Simulation summary

| crystal | space group | functional | result |
|---|---|---|---|
| monoclinic ZrMnSb2 | C2/m | r²SCAN | mean Bader charge (Zr) 1.42 e; mean Bader charge (Mn) 0.40 e; mean Bader charge (Sb) -0.91 e |
| tetragonal MnNiIrGa | I-4m2 | r²SCAN | mean Bader charge (Mn) 0.84 e; mean Bader charge (Ni) -0.13 e; mean Bader charge (Ir) -1.23 e; mean Bader charge (Ga) 0.52 e |
| tetragonal Ba4Mg3In | P4/mmm | r²SCAN | mean Bader charge (Ba) 0.96 e; mean Bader charge (Mg) -0.84 e; mean Bader charge (In) -1.32 e |
| trigonal Ca3Cu2Zn2P4 | P-3m1 | r²SCAN | mean Bader charge (Ca) 1.44 e; mean Bader charge (Cu) -0.08 e; mean Bader charge (Zn) 0.63 e; mean Bader charge (P) -1.36 e |
| monoclinic Zr5Bi2 | C2/c | r²SCAN | mean Bader charge (Zr) 0.53 e; mean Bader charge (Bi) -1.32 e |
| hexagonal Y3Rh9Sn3As2 | P-62m | r²SCAN | mean Bader charge (Y) 1.75 e; mean Bader charge (Rh) -0.69 e; mean Bader charge (Sn) 0.49 e; mean Bader charge (As) -0.25 e |
| cubic Cs2PuBr6 | Fm-3m | r²SCAN+U | mean Bader charge (Cs) 0.88 e; mean Bader charge (Pu) 2.09 e; mean Bader charge (Br) -0.64 e |
| Ba11GaSb9 | Iba2 | r²SCAN+rVV10 | mean Bader charge (Ba) 1.26 e; mean Bader charge (Ga) 0.09 e; mean Bader charge (Sb) -1.55 e |
| monoclinic Rb3AcSc2Te6 | C2/m | r²SCAN+rVV10 | mean Bader charge (Rb) 0.77 e; mean Bader charge (Sc) 1.73 e; mean Bader charge (Ac) 1.90 e; mean Bader charge (Te) -1.28 e |
| rhombohedral Ni2IrPdAl4 | R-3m | r²SCAN | mean Bader charge (Ni) -1.05 e; mean Bader charge (Ir) -3.54 e; mean Bader charge (Pd) -2.38 e; mean Bader charge (Al) 2.00 e |
| orthorhombic Ni3Cu | Imm2 | r²SCAN | mean Bader charge (Ni) -0.02 e; mean Bader charge (Cu) 0.05 e |
| Ca2SnBi2 | P63/mmc | r²SCAN+rVV10 | mean Bader charge (Ca) 1.40 e; mean Bader charge (Sn) -0.33 e; mean Bader charge (Bi) -1.23 e |
| orthorhombic Sr2ZnF6 | Cmce | r²SCAN | mean Bader charge (Sr) 1.73 e; mean Bader charge (Zn) 1.50 e; mean Bader charge (F) -0.83 e |
| orthorhombic Hf5Ru6Sb | Immm | r²SCAN | mean Bader charge (Hf) 1.59 e; mean Bader charge (Ru) -1.33 e; mean Bader charge (Sb) 0.02 e |
| monoclinic LiNpClF4 | C2/m | r²SCAN+U | mean Bader charge (Li) 0.92 e; mean Bader charge (Np) 2.76 e; mean Bader charge (Cl) -0.65 e; mean Bader charge (F) -0.76 e |
| trigonal RbUTaS6 | P312 | r²SCAN+rVV10 | mean Bader charge (Rb) 0.86 e; mean Bader charge (U) 2.18 e; mean Bader charge (Ta) 2.23 e; mean Bader charge (S) -0.88 e |